Calculated properties

| Formula | Space group | System | Method | Remark | Result |
|---|---|---|---|---|---|
| intermetallic Ta3Co2Cu3 | P-62m | - | MS1 | - | density of states within about 0.2 eV of the Fermi energy 0.603 states/eV per atom |
| lanthanum copper arsenide (LaCu6As2) | P4/mmm | on the lattice of SrCu6As2 | mBEEF | - | density of states within about 0.2 eV of the Fermi energy 0.329 states/eV per atom |
| calcium lanthanum nickel silicide (CaLaNi2Si4) | Amm2 | - | r²SCAN+rVV10 | - | density of states within about 0.2 eV of the Fermi energy 0.389 states/eV per atom |
| intermetallic Sc2Rh4PbAl | P4/mmm | - | DFT (r2SCAN) | - | density of states within about 0.2 eV of the Fermi energy 0.293 states/eV per atom; G_VRH 78.76 GPa; polycrystalline Young's modulus (Hill) 204.1 GPa; second-order elastic constant C11 260.6 GPa; second-order elastic constant C12 114.3 GPa; second-order elastic constant C13 129.6 GPa |
| intermetallic Ni7Sn | Fm-3m | at 1.5 GPa | DFT (r2SCAN) | - | density of states within about 0.2 eV of the Fermi energy 0.976 states/eV per atom; degree of spin polarisation around EF -65.94 %; highest spin moment of any atom 0.846 μ_B |
| titanium zirconium carbide (Ti2ZrC) | P6_3/mmc | on the lattice of Ti2AlC | DFT-PBEsol | - | density of states within about 0.2 eV of the Fermi energy 0.612 states/eV per atom |
| intermetallic FeCu2Ga | P4/mmm | - | DFT-PBEsol | - | density of states within about 0.2 eV of the Fermi energy 0.425 states/eV per atom; ⟨vF⟩ 3.628 10⁵ m/s; degree of spin polarisation around EF -17.51 %; highest spin moment of any atom 1.696 μ_B; orbital magnetic moment of the most magnetic element 0.036 μ_B; G_VRH 75.26 GPa |
| ThCr2Si2-type NpCo2Si2 | - | - | DFT-PBEsol | not the ground state | density of states within about 0.2 eV of the Fermi energy 1.715 states/eV per atom; degree of spin polarisation around EF 67.96 %; G_VRH 93.74 GPa; polycrystalline Young's modulus (Hill) 236.9 GPa; second-order elastic constant C11 246.2 GPa; second-order elastic constant C12 130.9 GPa |
| TaNb | Pmm2 | - | AM05 | - | density of states within about 0.2 eV of the Fermi energy 1.403 states/eV per atom |
| intermetallic TaNb4Ru5 | P2/m | at 2.5 GPa | DFT (LDA) | - | density of states within about 0.2 eV of the Fermi energy 0.664 states/eV per atom |
| Sc2SbSe | R-3m | -2.4% biaxial strain in the (11-20) plane | hybrid DFT (HSE06) | - | density of states within about 0.2 eV of the Fermi energy 0.383 states/eV per atom; ⟨vF⟩ 6.098 10⁵ m/s; E(ε) − E(0) 13.09 meV per atom; mean in-plane stress σ∥ (positive = tensile) -4.045 GPa |
| Sb2AlP2As | I4/mmm | - | DFT-PBEsol | doubtful | density of states within about 0.2 eV of the Fermi energy 0.208 states/eV per atom |